At the transition-state theory on r2SCAN+rVV10 level, the reaction O-AlMeCl* + H2 → O-AlHCl* + CH4 (co-reactant's ligand exchange; following O-H* + AlMe2Cl → O-AlMeCl* + CH4; the grafted Al is bonded to one O and one OH of the surface) on α-cristobalite SiO$_2$(101) at a hydroxyl coverage of 4.9 nm⁻² (one OH per silanol Si) (1.63 nm² cell) (remark: this method missed its lab check on barriers) shows a lg(r/s⁻¹) per vacant site for reaction from the gas phase at 100 °C and 1 Torr of -20.9, a lg(r/s⁻¹) per vacant site for reaction from the gas phase at 200 °C and 1 Torr of -15.8, a lg(r/s⁻¹) per vacant site for reaction from the gas phase at 300 °C and 1 Torr of -12.5 and a lg(r/s⁻¹) per vacant site for reaction from the gas phase at 400 °C and 1 Torr of -10.1.
At the harmonic transition-state theory on RPBE//rev-vdW-DF2 level, the reaction Mo(C6H6)(CO)3* → Mo(cyclo[CCHCHCHCHCH])(CO)3* + H* on Mo(110) (remark: an adsorbate's ring lies on the surface, and has nearly left its metal; it probably has a faster way to split) shows a log10 of the reverse rate coefficient in s⁻¹ per surface site at 300 °C, for unit coverages of the reacting species of 3.1.
According to r2SCAN+rVV10, the etch step (*C)3Si• + COF2(g) → (*C)3SiF + COF(g) (the dangling bond taking F from COF2) on H-covered 4H-SiC(0001) with one adatom bound to each topmost Si (0.98 nm² cell) (remark: on the hexagonally stacked one of this polytype's two terraces) has a Si-F distance at the transition state (a bond that the reaction forms) of 2.20 Å, a scissile F–C bond length in the transition structure of 1.51 Å and a ν$_{imag}$(TS) (lower bound) of 626 1/cm.
At the DD-PBE0 on HSE06 geometries level, Ti on La's site in hexagonal La2O3 in P-3m1 (charge +2, spin 1/2, about Cs symmetry, nucleus: La with 7 O at 2.31 to 2.69 Å, 2.67 Å from the atom with the most spin) (remark: the isotropic part lacks core polarization) shows a ¹³⁹La isotropic hyperfine coupling constant of -5.17 MHz and a b(¹³⁹La) (A∥ = a$_{iso}$ + 2b) of 27.3 MHz.
At the HSE06 level, P21/c Hf$_{0.75}$Zr$_{0.25}$O$_2$ with 3.12% of the cations replaced by Mg, charge-balanced by O vacancies at 1.56% site concentration (stress-free, one quasi-random Hf23Zr8MgO63 cell) (remark: not checked against measurements) shows a shortest pseudocubic lattice parameter of 5.136 Å, a b$_{pc}$ (a$_{pc}$ ≤ b$_{pc}$ ≤ c$_{pc}$) of 5.170 Å and a largest pseudocubic lattice parameter of 5.305 Å.
According to HSE06, freestanding 1T-PtS$_2$ monolayer with one N adatom (remark: the same atoms are lower as another defect; a hybrid suits the metal reservoir poorly; not checked against measurements) has a formation energy of the neutral defect relative to gas-phase N$_2$ of 2.90 eV.
At the r²SCAN level, an H atom (neighbours Zn at 1.63 Å (which has 3 O), Zn at 1.65 Å (3 O); nearest O at 2.82 and 2.85 Å) at an O vacancy holding one H (charge +1; as H on metal; the missing O was bonded to 3 Zn; nearest metals Zn at 1.7 Å, Zn at 1.8 Å, Zn at 2.7 Å, Zn at 2.9 Å and Zn at 3.2 Å) in amorphous In-Zn oxide (In:Zn = 1:2) (remark: such values missed their lab check, which had only other elements; a learned potential made the glass) shows a nuclear quadrupole coupling constant C_Q of ²H of 0.057 MHz and an electric field gradient asymmetry parameter of 0.78.
According to PBEsol ΔSCF on r2SCAN+rVV10 geometries, a surface Ru atom (bonded to H and 9 Ru; 1.2 Å below the adsorbate-free surface's top heavy atom; one of 2 alike) beside intact adsorbed Hf(MeCp)2Me(OMe) on Ru(0001)-(2×2) with 0.25 ML of O in hcp sites (coverage 0.57 per nm²) (remark: its lab check passed, but had no case like this; at best metastable, as a reacted form is lower) has a Ru 3d5/2 binding energy (referenced to the Fermi level, calibrated to one measured line) of 279.58 eV and a XPS chemical shift of Ru 3d5/2 from the substrate component of -0.42 eV.
At the ωB97M-V/SMD//B3LYP-D4 level, the first intermediate in the aqueous oxidation of the Si-Si bond of Si(AsH2)(SiH3)(OH)-SiH3 (a cluster model of silicon with arsenic) by H2O2 (3 further explicit waters, etchant at 1 mol/L, multistep oxidation; at this point: adduct) shows a Wiberg index of the scissile Si–Si bond to the leaving group of 0.93, a partial charge on the central Si from IAO population analysis of 0.83 e and a q$_{IAO}$(leaving Si) of 0.33 e.
According to r2SCAN+rVV10, a surface Hf atom (bonded to 5 O and N, and to O of the adsorbate; 1.2 Å below the adsorbate-free surface's top heavy atom) beside intact adsorbed acetylacetone (enol) on aminated m-HfO$_2$(001) with 3.8 bridging NH$_2$/nm² and 3.8 bridging OH/nm² (coverage 0.95 per nm²) (remark: the surface is metastable, as it has a lower form; at best metastable, as a reacted form is lower) has a minimum bond distance r$_{min}$(Hf–O) of 1.99 Å, a maximum bond distance r$_{max}$(Hf–O) of 2.24 Å, a length of the Hf–N bond of 2.22 Å and a bond length between surface Hf and adsorbate O of 2.47 Å.
At the r2SCAN+rVV10 level, bare m-ZrO$_2$(001) + 8.4 HCl(ads)/nm² in a rearranged geometry (1.07 nm² cell) (remark: a rebuilt layer, which a real surface needn't reach; from a provisional projection) shows a mean ICOHP per Cl-Zr bond, added Cl with 1 Zr neighbors of -4.36 eV and a ⟨ICOBI⟩(Cl–Zr), added Cl, CN_Zr = 1 of 0.78.
According to PBEsol on HSE06 geometries, Ca on Al's site next to Cl on O's site in α-Al2O3 in R-3c (charge +1, spin 1/2, about C1 symmetry, nucleus: Ca with 7 O at 2.09 to 2.86 Å and 1 Cl at 2.51 Å, part of the defect, 4.0 Å from the atom with the most spin) has a ⁴³Ca quadrupolar coupling constant C$_Q$ of -5.03 MHz and a site spin magnetisation (Voronoi-cell integration) of 0.019 electrons.
According to HISS, oxygen vacancy near the a-La$_2$O$_3$/a-SiO$_2$ interface (1.8 Å into the amorphous La2O3 from interface 1, at a site bonded to 4 La, Fermi level at the VBM of amorphous La2O3, against O2 molecules) (remark: one site in one model; not checked against measurements) has an E$_f$ (q = 0) of 6.68 eV.
At the r2SCAN+rVV10 level, an isolated slab of 6 cation layers cleaved from bulk Fm-3m fluorite CeO$_2$ parallel to (111) (1×2 cell, bare, doped with 2 Gd for Ce and 1 O vacancy per 102 Å² cell, dopants in the outermost cation layer) (remark: not checked against measurements) shows a solution energy (taking up bixbyite Gd2O3 and giving off fluorite CeO2) of 0.204 eV per Gd and a doping-induced shift of the dopant-side vacuum level relative to the far-side vacuum level of -0.31 eV.
According to ωB97M-V/SMD//B3LYP-D4, the third transition state in the aqueous oxidation of the Si-Si bond of SiF3-SiF3 (a cluster model of silicon) by H2O2 (3 further explicit waters, etchant at 1 mol/L, multistep oxidation; at this point: H transfer) has a Wiberg index of the scissile Si–Si bond to the leaving group of 0.80, a partial charge on the central Si from IAO population analysis of 1.64 e and a q$_{IAO}$(leaving Si) of 1.55 e.
According to transition-state theory on RPBE//r2SCAN+rVV10, the etch step (*Ge)2(*GeH)GeCl + HCl(g) → (*Ge)(*GeH)GeCl2 + *GeH (HCl breaking the Ge-Ge back bond) on Ge(100)(2×1) with two H atoms per dimer (one on each Ge) (1.28 nm² cell) (remark: r2SCAN+rVV10 missed its lab check on barriers) has a log10 of the rate of passage through the TS in s⁻¹ per free site from the gas-phase reactant at 1 Torr and 25 °C of -27.7, a log10 of the rate of passage through the TS in s⁻¹ per free site from the gas-phase reactant at 1 Torr and 250 °C of -14.6 and a log10 of the rate of passage through the TS in s⁻¹ per free site from the gas-phase reactant at 1 Torr and 600 °C of -7.5.
According to r²SCAN, wz-Zn$_{0.67}$Mg$_{0.33}$O with La and compensating vacancies on 4.17% and 2.08% of the cation lattice sites, respectively (stress-free, one quasi-random Zn29Mg16La2O48 cell) (remark: not checked against measurements) has a k_t² of 14.1 %.
According to PBEsol on HSE06 geometries, the $\mathrm{O_{i}}$-$\mathrm{Zr_{Y}}$ associate in cubic yttrium sesquioxide in Ia-3 (charge 0, spin 1/2, on the Y site with 6 O at a mean 2.28 Å, about C1 symmetry) (remark: this charge is never the stable one) has a summed spin population Σρ(O) of 1.00 electrons, a summed spin population Σρ(Y) of 0.01 electrons and a summed spin population Σρ(Zr) of -0.01 electrons.
According to r2SCAN+rVV10, P at the coincidence interface of Mo(110) with two sheets of graphene (one solute atom per 1.12 nm², matched at 16:22 surface cells, rotated by 6.2°, graphene strained by -0.1% and -2.6%) (remark: the same calculation in r2SCAN missed its lab check; an idealized interface, with no sites tried inside the graphene) has a solute-induced change in the work of separation per solute atom in the Rice-Wang model, solute on the Mo side after fracture (negative = embrittling) of -0.53 eV and a change in work of separation per unit area (solute on the Mo fracture surface) of -0.08 J/m2.
At the harmonic transition-state theory on r2SCAN+rVV10//rev-vdW-DF2 level, the reaction Al(CH3)2Cl* → Al(CH3)Cl* + CH3* on Al-terminated γ-TiAl(110) precovered with 3.7 CH3CH(CH3)O per nm² (1.37 nm² cell) (remark: the same calculation in rev-vdW-DF2 missed its lab check on clean surfaces' barriers; an adsorbed state may be short-lived; the layer rearranges into a higher form than its reference, and a lower one may exist; the search may have missed a lower arrangement of the layer; no saddle, as the path falls straight to the products; the slab's lower magnetic state isn't used; may be too fast, as any rise to the separated fragments isn't counted) shows a decadic logarithm of the forward rate coefficient in s⁻¹ at 200 °C of 9.3, a decadic logarithm of the forward rate coefficient in s⁻¹ at 300 °C of 9.4 and a decadic logarithm of the forward rate coefficient in s⁻¹ at 400 °C of 9.4.
According to r2SCAN-D4//ωB97X-D3(BJ), the gas-phase protolysis RuCp2 + PH3 → Ru(PH2)Cp + CpH (remark: the same calculation in ωB97M-V missed its lab check on activation energies; the saddle lies below the separated products) has an enthalpy of activation at 298 K (singlet pathway, from separated reactants) of 149.7 kJ/mol.
According to PBEsol, the B step (close-packed, with a triangular microfacet) on the (111) surface of cobalt metal in Fm-3m (unreconstructed, one layer high, from the vicinal (331) surface with terraces 5.0 Å wide, for the Co atom with 7 neighbours within 2.94 Å) has an atomic shift from the bulk-truncated position perpendicular to the vicinal plane (positive toward the vacuum) of -0.11 Å, a mean signed deviation of bond lengths from their bulk values of -2.1 %, a mean energy of the filled d states (E$_F$ set to zero) of -2.00 eV and a site-resolved magnetic moment of 1.80 μ_B.
At the r2SCAN+rVV10 on rescaled rev-vdW-DF2 geometries level, an interstitial sulfur impurity just beneath the (110) face of niobium (1.6 S atoms/nm², most stable site 2.15 to 4.3 Å deep) (remark: the same calculation in rev-vdW-DF2 missed its lab check on pure metals) shows an energy of absorption of sulfur with respect to gaseous H$_2$S minus H$_2$ (negative when exothermic) of -0.82 eV and a relative energy (on-surface sulfur taken as zero) of 2.73 eV.
At the r2SCAN with HSE06 band edges level, Be on Zn's site in Zn4SeS3 in P-43m (an ordered alloy) shows a stable dopant charge state q (the only one) of 0.00 e.